{"compound": "NiGeF6", "space_group": "R-3", "method": "r2SCAN+U", "electron effective mass for density of states calculations [mₑ]": 15, "effective conduction band density of states (300 K) [per cm³]": 1.4e+21, "energy distance to the next-lowest conduction band with the same spin orientation [eV]": 0.05, "mh [mₑ]": 32, "hole DOS mass mdh [mₑ]": 26, "NV (300 K) [per cm³]": 3.3e+21}
{"compound": "Ba4HfP4", "space_group": "P-43n", "method": "r2SCAN+rVV10", "elastic tensor component C11 [GPa]": 75.3, "elastic tensor component C12 [GPa]": 29.5, "elastic tensor component C44 [GPa]": 16.7}
{"compound": "La2Ru", "space_group": "P42/mnm, No. 136", "method": "r²SCAN", "resistivity–mean free path product along the worst axis [×10⁻¹⁶ Ω m²]": 53.7}
{"compound": "CaAlSiN3", "space_group": "P21", "method": "r²SCAN", "elastic tensor component C11 [GPa]": 312, "elastic tensor component C12 [GPa]": 107, "elastic tensor component C13 [GPa]": 128, "elastic tensor component C22 [GPa]": 355, "elastic tensor component C23 [GPa]": 76.1, "elastic tensor component C33 [GPa]": 352}
{"compound": "InAlS2", "space_group": "C2/m", "method": "r2SCAN+rVV10 shifted to the HSE06 gap", "refractive index at 589 nm for light polarized along b": 2.56, "RI at 589 nm (along c)": 2.79, "refractive index along a* (λ = 589 nm)": 3.23}
{"compound": "LaIrPtAl5", "space_group": "Imm2, No. 44", "method": "r²SCAN", "density of electronic states at εF [per eV per atom]": 0.31}
{"compound": "Cs2Rb2ZnBi2", "space_group": "R-3m", "method": "r2SCAN with spin–orbit coupling", "Eg (r2SCAN+SOC) [eV]": 0.50}
{"compound": "SrCu4Ge2", "space_group": "Cmmm, No. 65", "method": "r²SCAN", "enthalpy of formation [eV per atom]": -0.22}